Simulation summary

first transition state in the aqueous cleavage of the Si-Si bond of SiH2(OH)-Si(SiH3)3 (a cluster model of silicon) by water, 3 further explicit waters, in pure water, direct path with no adduct; at this point: Si-O forms, Si-Si breaks and H transfer by B3LYP-D4/C-PCM -> d(Si–Si) for the bond to the leaving group 3.495 Å, magnitude of the imaginary vibrational frequency 39 cm⁻¹, Si···O distance for the bond being formed 1.705 Å, bond angle between the attacking and departing groups 174 degrees
chromium-doped HfO₂ in the polar Pca2_1 phase, Cr on 12.5% of cation sites with compensating V_O on 3.12% of O sites, stress-free, one quasi-random Hf28Cr4O62 cell by r2SCAN (remark: not checked against measurements) -> K_VRH 210 GPa, modulus of rigidity (Hill average) 98 GPa
the reaction C2H4* → CH2CH* + H* on Ir(111) precovered with 3.9 CH3C per nm², 1.03 nm² cell by optB88-vdW//rev-vdW-DF2 (remark: the same calculation in rev-vdW-DF2 missed its lab check on clean surfaces' barriers; any barrier to entering the layer is left out) -> transition-state energy referenced to the vapour-phase reactant -0.53 eV
single Cr atom on free-standing monolayer 1H-WS₂ with one S of the top layer substituted by O, where it lands from below by r2SCAN+rVV10 -> QTAIM charge of Cr 0.60 e, Cr magnetic moment (Hirshfeld) 4.85 μ_B, net magnetic moment (spin) 6 μ_B, shortest Cr–S interatomic distance 2.48 Å, shortest Cr–W interatomic distance 3.22 Å
gas-phase reaction [SbF3]2 → 2 SbF3 by CCSD(T)//PBE0-D3(BJ) (remark: not checked against measurements; the dimer is a loose pair) -> 298 K dissociation enthalpy 43.3 kJ mol⁻¹
gas-phase dissociative electron attachment e⁻ + GeMe3(dmae) → GeMe3⁻ + dmae, dmae: 2-dimethylaminoethoxo by ωB97M-V//ωB97X-D3(BJ) (remark: not checked against measurements) -> thermochemical threshold Eth(0 K) 2.79 eV
the 180° domain wall on (21-30) in wurtzite Al0.500Sc0.500N, an IDB* with a kink every 2½ cells, whose step moves those kinks, one random arrangement of 216 sites by HSE06 on r2SCAN+rVV10 geometries (remark: not checked against measurements) -> γDW 157 mJ/m²
polar orthorhombic (Pca21) HfO₂ with Y on 12.5% of the cation sites and F on 6.25% of the anion sites, stress-free, one quasi-random Hf28Y4O60F4 cell, lowest unconstrained path found for polarization reversal in 32 formula units by LDA (remark: not checked against measurements) -> barrier height for polarization switching 58.1 meV per formula unit
amorphous HfO2 with 6.7 OH per nm², reaction [C2H5O]* + HfCl4 → Cl* + [C2H5O]HfCl3 at a full inhibitor layer of ethanol (bound by EtOH + OH* → C2H5O* + H2O; 5.9 per nm²), 1.19 nm² cell by rev-vdW-DF2//r2SCAN+rVV10 (remark: not checked against measurements; one patch of a glass that a learned potential made) -> overall reaction energy, separated reactants to separated products -0.32 eV
MgAl₂O₄ spinel [Fd3̄m], substitutional Fe impurity at the Mg site, with the pure elements as reservoirs by HSE06 (remark: a hybrid suits this metal reservoir poorly; not checked against measurements) -> defect formation energy at mid-gap 2.60 eV, preferred defect charge q with the electron chemical potential at mid-gap 0.00 e, E_form at the VBM (q = +1) -0.80 eV, E_form at the VBM (q = 0) 2.60 eV, E_form at the VBM (q = -1) 9.49 eV
amorphous InGaO_x (In/Ga = 3/1), O atom (bonded to 4 In; 2.58 Å from the defect) at interstitial H (charge -1; as H on metal; nearest metals In at 1.8 Å, In at 2.2 Å, In at 2.5 Å, In at 3.0 Å and In at 3.1 Å) by HSE06 on r2SCAN geometries (remark: such values missed their lab check; a learned potential made the glass; usually not the lowest form at this charge) -> electric quadrupole coupling constant C_Q of the O-17 nucleus 3.16 MHz
Te-doped polar orthorhombic HfO₂ (Pca2₁) with Te on 12.5% of cation sites, stress-free, one quasi-random Hf28Te4O64 cell, lowest unconstrained path found for polarization reversal in 32 formula units by HSE06 on r2SCAN+rVV10 geometries (remark: not checked against measurements) -> barrier height for polarization switching 61.8 meV per formula unit